triclinic PdTe2Se (space group P-1, no. 2) | r2SCAN+rVV10 | formation energy: -0.16 eV/atom
tetragonal RbBr2F11 (space group I4/mcm, no. 140) | r²SCAN | formation energy: -1.31 eV/atom